## free-standing (101) slab of tetragonal (P42/nmc) HfO2 with 6 cation layers, indexed on a 3.6 × 3.6 × 5.2 Å cell, bare, doped with 1 Ta for Hf and 1 N for O per 45 Å² cell, dopants in the outermost cation layer
r2SCAN on r2SCAN+rVV10 geometries results
remark: the same calculation in r2SCAN+rVV10 missed its lab check; the doped film is only metastable; the doped film is only metastable with the dopants in the middle
segregation energy from the film's middle (negative if favorable): -0.396 eV per Ta